Calculated properties

Task: estimate the r2SCAN with HSE06 band edges result for Er on InAs(110) (remark: this method failed a lab check: a barrier's change between two contacts on one III–V crystal; this method failed a lab check: a barrier's change between two nitrides or other such compounds on Si or Ge; 4f levels left out).
Answer: electron injection barrier -0.412 eV and hole injection barrier 0.662 eV

Q: What does HSE06 + spin-orbit coupling give for the InAs/AlxGa1−xSb (x = 0.5625) interface (substrate: In0.6875Ga0.3125As(001))?
A: The Ec(Al0.5625Ga0.4375Sb) - Ec(InAs) is 1.17 eV, the Ev(InAs) - Ev(Al0.5625Ga0.4375Sb) is -0.454 eV, the calculated Eg(InAs) is 0.318 eV and the calculated Eg(Al0.5625Ga0.4375Sb) is 1.03 eV.

Q: What does r2SCAN+rVV10 give for KPrO2(0001) with a BaF2(111) overlayer?
A: The work of interfacial separation is 0.176 J m⁻², the shortest nearest-neighbor distance across the interface is 2.80 angstrom and the interface dipole barrier is 0.452 eV.

Task: estimate the the RPA on formation and cohesion (on r2SCAN's orbitals) result for orthorhombic DyAl2Si (dysprosium aluminum silicide) (Cmcm).
Answer: energy of formation from the elements within the RPA -0.40 eV per atom

Task: estimate the r2SCAN+rVV10 result for CdP2(100) with a TiO2(112) [I4_1/amd] overlayer.
Answer: work of interfacial separation 0.602 J m⁻², shortest nearest-neighbor distance across the interface 2.39 angstrom and interface dipole barrier 0.632 eV

Task: estimate the r2SCAN+rVV10 with HSE06 band edges result for InGaAs2(001) [zincblende (100)]/PbZrO3(001).
Answer: Ev(InGaAs2) - Ev(PbZrO3) 1.87 eV and Ec(InGaAs2) - Ec(PbZrO3) -1.11 eV

Q: What does r2SCAN+rVV10 give for Fm-3m NaBr(100) on Fd-3m C(100)?
A: The shortest nearest-neighbor distance across the interface is 2.59 angstrom.

Task: estimate the r2SCAN+rVV10 result for Cu2HgSiS4(110) with an AlN(10-10) overlayer.
Answer: work of interfacial separation 0.901 J m⁻², shortest nearest-neighbor distance across the interface 1.98 angstrom and interface dipole barrier -0.766 eV

Q: What does r2SCAN+rVV10 give for Pm-3m NbIr3(111) on Cmc21 Zn2PN3(100)?
A: The shortest nearest-neighbor distance across the interface is 2.17 angstrom and the interface dipole barrier is 1.27 eV.

Task: estimate the r2SCAN+rVV10 with HSE06 band edges result for P-3m1 MgCl2(0001) on P-3m1 Er2O2Se(0001) (remark: 4f levels left out).
Answer: Ev(MgCl2) - Ev(Er2O2Se) -4.70 eV and Ec(MgCl2) - Ec(Er2O2Se) -0.676 eV

Q: What does r2SCAN+rVV10 give for cubic GaN(100) with a ScPd3(100) overlayer, lattice match 2 (remark: this method failed a lab check: work of separation)?
A: The work of interfacial separation is 3.99 J m⁻².

Q: What does r2SCAN with HSE06 band edges give for Na on InGaAs2(001) (remark: this method failed a lab check: a barrier's change between two contacts on one III–V crystal; this method failed a lab check: a barrier's change between two nitrides or other such compounds on Si or Ge)?
A: The electron injection barrier is -0.216 eV and the hole injection barrier is 0.734 eV.